Computed values

HSE06 run on In4Ga2N5As (P3m1) finished: calculated band gap = 0.00 eV
r2SCAN0 run on LiCaFeO3 (C2, #5) finished: calculated band gap = 4.94 eV
LDA run on CrVF6 (R-3, #148) finished: calculated band gap = 0.00 eV
PBEsol run on Mg2RuCu (P4/mmm, #123), (110)-plane biaxial strain: +3% finished: calculated band gap = 0.00 eV
HSE06 run on ordered SnSe0.5Te0.5 (Cm, #8) finished: calculated band gap = 0.69 eV
LDA run on Na3Sc3Ga2N6 (P-6, #174) finished: calculated band gap = 0.00 eV
r²SCAN run on Pb2Ti3O8 (C2/m, #12) finished: calculated band gap = 1.98 eV
r²SCAN run on Cu4Hg2SiGeS8 (Amm2, #38) finished: calculated band gap = 0.52 eV
r²SCAN run on Ag2Te2S (C2/m), -3% uniaxial strain along [010] finished: calculated band gap = 0.00 eV
PBEsol0 run on Cu3VSe2Te2 (Cmm2, #35), Cmm2 ordering finished: calculated band gap = 2.02 eV
HSE06 run on Ti6In2O (P-3m1, #164), relaxed from P-3m1 finished: calculated band gap = 0.00 eV
HSE06 run on BeHg3Se2Te2 (Pmm2) finished: calculated band gap = 0.26 eV
AM05 run on Ti2ZnGa (P4/mmm), +1.2% biaxial strain in the (001) plane finished: calculated band gap = 0.00 eV
r2SCAN+D3(BJ) run on Ti3S4SeTe (P3m1) finished: calculated band gap = 0.00 eV
optB88-vdW run on MgPd2Ag (Fm-3m, #225) finished: calculated band gap = 0.00 eV
r2SCAN+SOC run on CuNiO2 (R-3m) finished: calculated band gap = 0.00 eV; vs lab value: CuNiO2 (phase not stated): band gap 2.4 eV (sol-gel film on p-Si)